Formula, Symmetry, System, Method, Remark, Result
C15 NbCo2, No. 227, "Cr(Co) center, 1 in 16", HISS, -, "near-Fermi-level density of states (DOS, window half-width ≈ 0.4 eV) 0.645 states/eV per atom"
orthorhombic Y5Ir2Pb, No. 69, "V(Ir)^{0} center (site 2 of 2), 32-atom cell", r2SCAN+SOC, -, "near-Fermi-level density of states (DOS, window half-width ≈ 0.4 eV) 0.876 states/eV per atom"
cubic Ti3Mo, No. 225, -, r2SCAN meta-GGA, doubtful, "near-Fermi-level density of states (DOS, window half-width ≈ 0.4 eV) 1.292 states/eV per atom; degree of spin polarisation around EF 20.69 %; maximum spin magnetic moment on a single atom 1.062 μ_B"
TaWS4, Pmmn, -, rVV10, -, K0 57 GPa